Simulation summary

Compound, Space group, System, Theory, Remark, Result
reaction Ru(cymene)(tmm)* → Ru(cyclo[C(C(CH3)2)CHCHC(CH3)CHCH])(tmm)* + H* on Ru(0001) precovered with 1.9 tmm per nm², -, "1.59 nm² cell, cymene: p-cymene, tmm: trimethylenemethane", optB88-vdW//rev-vdW-DF2, "the same calculation in rev-vdW-DF2 missed its lab check on clean surfaces' barriers; the barrier may be too high, as the path starts above the reactants' lowest state; it binds differently on the clean surface", "transition-state destabilization relative to the clean surface, both energies referenced to the gas (positive = less stable) 1.58 eV"
indium adatom on iridium (111), -, -, transition-state theory on PBEsol with r2SCAN+rVV10's prefactor, "the same calculation in r2SCAN+rVV10 missed its lab check on barriers; only a scale, as the barrier is under 3 kT", single-path hopping rate in the most favorable direction at 25 °C 9.4e+10 s⁻¹; single-path hopping rate in the most favorable direction at 100 °C 1.6e+11 s⁻¹; single-path hopping rate in the most favorable direction at 250 °C 2.7e+11 s⁻¹; single-path hopping rate in the most favorable direction at 400 °C 3.8e+11 s⁻¹
amorphous-phase InGaZnO4, -, "Zn atom (neighbours O at 1.91, 1.97, 1.98 and 2.02 Å; nearest metal Zn at 2.98 Å; 3.57 Å from the defect) at an O vacancy holding one H (charge 0; as H on metal; the missing O was bonded to 2 Ga and 2 Zn; nearest metals Zn at 1.7 Å, Zn at 2.0 Å, Ga at 2.2 Å, Ga at 2.4 Å and Zn at 3.4 Å)", LAK on r2SCAN geometries, a learned potential made the glass; this form is never the stable one in HSE06, s-orbital spin population in the atom's PAW sphere 0.003 electrons; np↑ − np↓ within the atomic PAW sphere 0.004 electrons; d-orbital spin population in the atom's PAW sphere 0.003 electrons
"H adsorbed on clean Rh(100), coverage 20.9 nm⁻²", -, "removal of one surface atom as Rh(g), 1.15 nm² cell", RPBE//r2SCAN+rVV10, not checked against measurements; an upper bound; r2SCAN+rVV10's magnetism here may be an artefact, "lowest-energy removal cost among the sites examined, any ligands taken off the surface 6.40 eV"
bixbyite Y2O3, -, "V_O-Al_Y associate, in its lowest form at each charge", DD-r2SCAN, not checked against measurements, "Ω_rel for q = +1 with EF at the valence-band maximum -14.5 Å3; V_rel (q = +1, EF = CBM) -9.8 Å3"
an O vacancy near the interface of amorphous Al2O3 on ZnO(11-20), -, "0.5 Å into the amorphous Al2O3 from interface 1, at a site bonded to 2 Al + 1 Zn", r2SCAN, one site in one model; one charge is only metastable; a lower structure may be missing; the same calculation in HSE06 missed its lab check, (+2/0) charge transition level above the VBM of ZnO 2.49 eV
the reaction AlH(N(CH3)2)* → AlH* + N(CH3)2* on Al/Cu-terminated η2-CuAl(001) (axes b < c < a), -, -, rev-vdW-DF2, -, "length of the breaking Al-N bond in the transition state 3.20 Å; absolute value of the transition-state imaginary frequency, frozen slab 40 cm^-1; Bader charge on the adsorbate in the transition state (net) -0.98 e; ΔZPE‡ (forward) -0.04 eV"
a-Ga-Zn-O (cation ratio Ga:Zn = 2:1), -, "O atom (bonded to 3 Ga; 3.49 Å from the defect) at an O vacancy (charge +2; the missing O was bonded to 2 Ga and 2 Zn; nearest metals Ga at 2.1 Å, Zn at 2.2 Å, Ga at 2.4 Å, Ga at 3.5 Å and Zn at 3.5 Å)", LAK on r2SCAN geometries, such values missed their lab check; a learned potential made the glass; includes a lasting rearrangement of the glass, ¹⁷O quadrupolar coupling constant C_Q 4.33 MHz
ferroelectric Pca2_1 ZrO2(111) film sandwiched between Ru(0001) electrodes under short-circuit conditions, -, "6 cation planes thick, hcp Ru strained to fit the film, abrupt single-domain model, polarization counted from cubic fluorite, with 1/2 O removed for each outermost cation at its top interface, polarized away from the top interface, planes counted from the interface that the polarization points away from", r2SCAN+rVV10, not checked against measurements, average Bader charge of the cations in cation plane 1 2.40 e; average Bader charge of the cations in cation plane 2 2.68 e; average Bader charge of the cations in cation plane 3 2.68 e; average Bader charge of the cations in cation plane 4 2.68 e; average Bader charge of the cations in cation plane 5 2.68 e; average Bader charge of the cations in cation plane 6 2.51 e
free-standing slab model of the (010) surface of polar orthorhombic Pmn2_1 HfO2 containing 6 cation layers, -, "indexed on a 3.4 × 5.1 × 3.8 Å cell, with 1 H2O taken up on each face per 26 Å² cell", r2SCAN+rVV10, not checked against measurements, surface stress component parallel to the 5.09 Å lattice vector (positive = tensile) 1.61 N/m; surface stress τ transverse to the 5.09 Å unit-cell edge (τ > 0 tensile) 1.63 N/m; magnitude of the surface stress fxy (x along the 5.09 Å cell edge) 0.17 N/m
"Mg/Nb co-substituted Pca2₁ Hf0.5Zr0.5O2 (Mg on 6.25% of cation sites, Nb on 12.5% of cation sites)", -, "stress-free, one quasi-random Hf13Zr13Nb4Mg2O64 cell, uniform polarization reversal with the polar and spacer layers swapping roles", r2SCAN+rVV10, -, transition-state cell volume normalized per cation site 33.68 Å3; calculated band gap (at the transition state) 3.07 eV
rutile SnO2, P42/mnm, "Os on Sn's site, charge +3, spin 1/2, about D2h symmetry, nucleus: Os with 6 O at 1.85 to 1.89 Å, part of the defect and with the most spin", PBEsol on HSE06 geometries, "transition-metal guests' couplings missed their lab check; the orbital term is left out, and may be large; the isotropic part lacks core polarization", b(¹⁸⁹Os) (with A∥ = a + 2b) -66.2 MHz
ferroelectric LiNbO3, R3c, Si on O's site, DD-RSH-CAM, -, transition level ε(+/−) measured down from the CBM 0.71 eV
W, Im-3m, "kink in a step parallel to the [-111] direction on the (211) facet, unreconstructed, from the vicinal (15 5 8) and (15 7 10) surfaces with kinks 8.2 Å apart and terraces 10.7 and 11.7 Å wide, mean of its two sorts of kink", r2SCAN+rVV10 on rescaled PBEsol geometries, this method missed its lab check; not converged with the slab's thickness or the k-mesh, "kink creation energy 444 meV; mean thermal kink spacing x0 (independent-kink estimate, 25 °C) 4.4e+06 nm; mean thermal kink spacing x0 (independent-kink estimate, 200 °C) 7300 nm; mean thermal kink spacing x0 (independent-kink estimate, 400 °C) 290 nm"
Sc solute at the fcc Cu Σ3 (111)[1-10] STGB (coherent twin), -, "substituting for Cu, 6.02 solute atoms per nm²", r2SCAN + Landauer transport, this method missed its lab check on pure metals' clean boundaries; the solute hardly binds there; the solute's site lies off the boundary plane; may not be converged, ΔγGB (specific resistance change from the clean GB) 0.407 fΩ m²; AR 0.432 fΩ m²; R̄ 32.5 %; ballistic Landauer conductance per unit area 0.7525 ×10¹⁵ S/m²
cleavage of the Si–N bond of the silicon nitride cluster model SiF3-N(SiH3)2 by H3PO4 in aqueous solution, -, "no further explicit waters, etchant at 1 mol/L, associative path", PBE0-D3(BJ)/SMD//B3LYP-D4, this method missed its lab check, ΔGPC relative to isolated reactants (T = 25 °C) -1.2 kJ/mol
reactant adduct in the vapor-phase protolysis step In(CH3O)F2 + CH3OH → In(CH3O)2F + HF, -, singlet, PW6B95-D3(BJ)//ωB97X-D3(BJ), not checked against measurements, ΔH(298 K) relative to separated reactants -90.4 kJ/mol
fcc Pt, -, S_Pt center, RPBE, the same calculation in PBEsol missed its lab check, "Ω_rel 3.4 Å3; lowest (most negative or least positive) strain derivative of the formation energy among defect orientations, (111) biaxial tension -59 meV/%; maximum dE_f/dε over defect orientations for biaxial tensile strain in the (111) plane -29 meV/%; dE_f/dε (uniaxial stress ∥ [100], tensile ε > 0) -8 meV/%"
protonolysis channel of the gas-phase TaF5 + CH3C(O)OH reaction leading to Ta(CH3C(O)O)F4 + HF, -, -, PBE0-D3(BJ)//ωB97X-D3(BJ), the same calculation in ωB97M-V missed its lab check on activation energies; the saddle lies below the separated products, activation enthalpy at 298 K relative to the separated reactants on the singlet surface -15.9 kJ/mol
amorphous InGaZnO_x (In/Ga/Zn molar ratio 1/1/2), -, "15 O atoms (those within 4 Å of the defect) at an O vacancy with one H 2.1 Å away (charge -1; as H on metal; the missing O was bonded to 1 Ga and 3 Zn; the metals nearest to the vacant site are Ga at 1.5 Å, Zn at 1.7 Å, Zn at 1.8 Å, Zn at 2.0 Å and Zn at 3.3 Å)", r2SCAN, "not checked against measurements; a learned potential made the glass; it may ionize in a larger cell; metals trap two of the electrons, and in HSE06 such forms are almost never as stable as charge +1; without the cell's charged background, about 0.2 eV higher per unit of positive charge", average initial-state O 1s core-level binding energy shift relative to the same atoms in the defect-free structure -0.12 eV
adsorbate-free Ge(100) with buckled Ge-Ge dimers in a p(2×2) arrangement, -, "C atom (in C8H13Pt; bonded to 3 H and C) of reacted Pt(MeCp)Me3 (split into C8H13Pt (on Ge) and CH3 (on Ge)), coverage 0.78 per nm²", r2SCAN ΔSCF on r2SCAN+rVV10 geometries, "its lab check passed, but had no case like this; other products may be lower", "C 1s BE (vs. E_vac of the adsorbate-free surface, one-point calibration to experiment) 290.36 eV"
pristine (0001) surface of hexagonal La2O3, -, "ordered monolayer of the carboxylic acid C7H6O2 (R-COOH → RCOO* + H*, R = phenyl, H* on a surface anion), 4.99 molecules per nm², 2 per cell", r2SCAN+rVV10 on rev-vdW-DF2 geometries, this kind of calculation missed its lab check; such changes were mostly too negative; includes a rearrangement of the surface, "ΔWF upon coating (vacuum-level offset, band bending not included) -0.80 eV"
bixbyite In2O3, Ia-3, "Ru_In center, charge +1, spin 1, on the In site with 6 O at a mean 2.18 Å, about Ci symmetry, nucleus: In with 6 O at 2.12 to 2.29 Å, 3.34 Å from the atom with the most spin, mean of 2 alike", DD-PBE0 on HSE06 geometries, -, net unpaired spin inside the atomic Voronoi polyhedron 0.009 electrons
aqueous cleavage of the Hf-O bond of Hf(OH)3-OZr(OH)3 (a cluster model of doped or mixed HfO2) by F⁻, -, "3 further explicit waters, etchant at 1 mol/L, a path on which the metal first binds the new group", PBE0-D3(BJ)/SMD//B3LYP-D4, "this method missed its lab check; the change with temperature is unreliable; the metal has fewer neighbors than in many solids, so may react far more easily than its film; the metal may hold too few waters; ωB97M-V's barriers on metals are below measured ones; forms with a further bridge, which can be much lower, were left out", log10 of the Eyring rate constant per bond (s⁻¹) at 80 °C and 1 M etchant 5.2